Computed values

beta-CuCNS (P6₃mc), Ta at the Cu position, 1/8 substitution by PBEsol+SOC (remark: doubtful: differences from other cells or methods may come from unequal k-meshes, smearings or other settings) → largest spin moment on one atom 0.706 μB
Al1 Cr1 F6 (R3̄) by DFT (r2SCAN) → largest spin moment on one atom 2.554 μB
K2NiF4-type Ca2SiO4 (I4/mmm), Ta substituting for Ca, 1 in 10 by DFT (PBEsol) (remark: doubtful: two programs disagree under PBEsol) → largest spin moment on one atom 1.283 μB
Br2 Cl2 Re1 (Immm) by DFT (LDA) → largest spin moment on one atom 0.786 μB
plutonium(III) oxybromide (PuOBr) (P4/nmm) by DFT (r2SCAN) → largest spin moment on one atom 4.982 μB
Ba1 Fe1 O6 Te1 (P312), (112̄0) facet, t_film = 5.1 Å by r2SCAN+rVV10 → largest spin moment on one atom 2.873 μB
EuCd2Sb2 (P-3m1) by hybrid DFT (HSE06) → largest spin moment on one atom 6.984 μB
Cu1 Pt12 Rh3 (P4/mmm), Fe at the Pt position (site 3 of 5), 4.17% Fe doping by DFT (r2SCAN) → largest spin moment on one atom 3.552 μB
Bi1 Pd9 V2 (P4/mmm), neutral Pd-site vacancy (site 4 of 4), 24-atom host supercell by DFT (r2SCAN) → largest spin moment on one atom 1.945 μB
Ga4 Mn1 O8 Zn1 (F4̄3m) by DFT (PBEsol) → largest spin moment on one atom 4.357 μB, energy of mixing from ZnGa2O4 and MnGa2O4 in the Fd-3m structure 0.276 meV/atom
Br6 Mg2 Ni1 (C2/m) by r2SCAN+D3(BJ) → largest spin moment on one atom 1.552 μB
Al3 As3 Ga1 P1 (P3m1), neutral Ga-site vacancy, 32-atom host supercell by DFT (LDA) → largest spin moment on one atom 0.152 μB
Ca1 F6 Mn1 (Fm3̄m) by DFT (LDA) → largest spin moment on one atom 2.334 μB
F6 Ni1 Pb1 (R3̄) by DFT (r2SCAN) → largest spin moment on one atom 1.745 μB
SrCuFe2F8 (Cmmm) by TM → largest spin moment on one atom 3.867 μB
F6 Fe1 Mg1 Sn1 (C2), (100) facet, t_film = 5.3 Å by hybrid DFT (HSE06) → largest spin moment on one atom 3.498 μB
Sc12FeAl3 (P4/mmm) by DFT (r2SCAN) → largest spin moment on one atom 3.141 μB
dicalcium stannate (Ca₂SnO₄) (Pbam), Na at the Sn position, 1/4 substitution by DFT (r2SCAN) (remark: doubtful) → largest spin moment on one atom 0.712 μB
Al1 Cr1 La3 S7 (P6₃) by DFT (r2SCAN) → largest spin moment on one atom 3.550 μB
S3 Te1 Zn4 (R3m), neutral Zn-site vacancy (site 4 of 4), 32-atom host supercell by DFT (LDA) → largest spin moment on one atom 0.000 μB
Br4 Fe1 Li2 (Cmmm) by LAK → largest spin moment on one atom 3.599 μB
rhombohedral bismuth iron oxide (R3c) by DFT (r2SCAN) → largest spin moment on one atom 3.881 μB [expt.: ordered moment = 3.8 μB (for Fe, approximate)]
ZrHg (P4/mmm), Ti substituting for Zr, 1 in 16 by DFT (PBEsol) → largest spin moment on one atom 0.781 μB
Ag1 Cl6 Li2 Mn1 (P1) by DFT (LDA) → largest spin moment on one atom 3.671 μB